wurtzite GaN (space group P63mc), vacancy of Ga next to interstitial F, charge +1, spin 3/2, about C3v symmetry, nucleus: Ga with 4 N at 1.93 to 1.94 Å, 1.93 Å from the atom with the most spin, mean of 3 alike by PBEsol on HSE06 geometries (remark: a state with opposed spins is lower; the ground state is unsure; the isotropic part lacks core polarization) => gallium-69 contact hyperfine constant -30.4 MHz, ⁶⁹Ga anisotropic hyperfine parameter b (A∥ = a + 2b) 1.32 MHz
monoclinic gallium sesquioxide, vacancy–Ge complex (v_Ga–Ge_Ga), charge 0, spin 1, on the Ga site with 4 O at a mean 1.84 Å and the Ga site with 4 O at a mean 1.84 Å, about C2h symmetry, nucleus: Ga with 6 O at 1.92 to 2.08 Å, 1.98 Å from the atom with the most spin, mean of 4 alike by HSE06 (remark: the isotropic part lacks core polarization) => gallium-69 contact hyperfine constant -42.8 MHz, ⁶⁹Ga anisotropic hyperfine parameter b (A∥ = a + 2b) -0.23 MHz
InGaZnO4 (space group P2/m), N on O's site next to Zn on Ga's site, Ga and Zn ordered in rows, charge +3, spin 1/2, on the O site with 1 Ga and 3 In at a mean 2.15 Å, about C1 symmetry, nucleus: Ga with 5 O at 1.85 to 2.23 Å, 3.52 Å from the atom with the most spin by PBEsol on HSE06 geometries (remark: the isotropic part lacks core polarization) => gallium-69 contact hyperfine constant 0.96 MHz, ⁶⁹Ga anisotropic hyperfine parameter b (A∥ = a + 2b) 0.40 MHz
zinc-blende GaAs (space group F-43m), interstitial C, charge +1, spin 1/2, about C2v symmetry, nucleus: Ga with 4 As at 2.44 to 2.45 Å, 6.21 Å from the atom with the most spin, mean of 2 alike by DD-PBE0 on HSE06 geometries (remark: the isotropic part lacks core polarization) => gallium-69 contact hyperfine constant 12.4 MHz, ⁶⁹Ga anisotropic hyperfine parameter b (A∥ = a + 2b) 0.51 MHz